HSE06 on r2SCAN geometries predicts that an In atom (bonded to 6 O; 3.61 Å from the defect) at an O vacancy (charge 0; the missing O was bonded to 3 In and 2 Zn; nearest metals In at 1.5 Å, In at 2.3 Å, In at 2.4 Å, Zn at 2.4 Å and Zn at 2.5 Å) in amorphous indium gallium zinc oxide with an atomic ratio of In:Ga:Zn = 4:1:1 (remark: such values missed their lab check, which had only other elements; a learned potential made the glass) has a quadrupole coupling constant C_Q of ¹¹⁵In of 123 MHz.